## InGaZnO<sub>4</sub> (amorphous, low density, 4.75 g/cm³), In atom (neighbours O at 2.09, 2.11, 2.14, 2.14 and 2.29 Å; nearest metal Ga at 3.08 Å; 3.02 Å from the defect) at an O vacancy (charge +1; the missing O was bonded to 1 Ga and 2 Zn; nearest metals Ga at 1.8 Å, Zn at 2.6 Å, Zn at 2.8 Å, In at 3.0 Å and Ga at 3.7 Å)
HSE06 on r2SCAN geometries results
remark: a learned potential made the glass; this form is never the stable one in HSE06
s-like net spin within the atom's PAW radius: -0.001 electrons
spin-up minus spin-down p occupancy of the atom's PAW sphere: -0.001 electrons
d-projected spin population within the atomic PAW sphere: 0.001 electrons